Calculated properties

PBE+D3(BJ) gives BiSb3Se2Te4 [Cm] an E_f of -0.18 eV atom⁻¹. PET-OMAD-S (machine-learned potential) predicts that Pd2TiTe4Se2 [P3m1, No. 156] (remark: doubtful: it includes the strain energy of another functional's geometry) has an E_f of -0.44 eV atom⁻¹. PBEsol gives Sn3CuAu2 [R-3c, No. 167] an E_f of -0.16 eV atom⁻¹. LDA predicts that GaIn2As2Sb [P3m1, No. 156] (remark: doubtful: it includes the strain energy of another functional's geometry) has an E_f of -0.14 eV atom⁻¹.